Computed values

Y$_5$PdGa$_2$ in Pbam by r2SCAN → volume 25.7 Å3/atom
Lu$_5$In$_3$ in P6$_3$/mcm by r2SCAN → volume 26.8 Å3/atom
MnPtTiO$_6$ in P-31c by r²SCAN+U → volume 9.9 Å3/atom
Rb$_2$LiUTe$_4$ in P2/m by r²SCAN+rVV10 → volume 36.0 Å3/atom
La$_4$NiAl$_3$O$_{12}$ in I4/mmm by r²SCAN+U → volume 11.0 Å3/atom
Na$_2$Pb$_3$NpSe$_6$ in C2/m by r²SCAN+rVV10 → volume 27.3 Å3/atom
La6ScMg in P4/mmm by r2SCAN → volume 34.6 Å3/atom
HfCuSi in Pnma by r2SCAN → volume 15.0 Å3/atom
Ni$_5$IrZn$_6$ in Cmmm by r2SCAN → volume 11.9 Å3/atom
NaLiY2S4 in Imma by r2SCAN → volume 21.6 Å3/atom
FePt$_2$Cu in R-3m by r2SCAN → volume 13.8 Å3/atom
Rh2CrIn in Fm-3m by r2SCAN → volume 15.2 Å3/atom
C10H12AgAsF6N4 in C2/c by r²SCAN+rVV10 → volume 9.9 Å3/atom
Sc$_8$Ru$_2$Zn in Imm2 by r2SCAN → volume 20.5 Å3/atom
Zr$_3$Mn$_2$Ga$_6$ in Pmmn by r2SCAN → volume 17.0 Å3/atom
Zr$_4$V$_2$In$_3$C$_3$ in C2/c by r2SCAN → volume 16.5 Å3/atom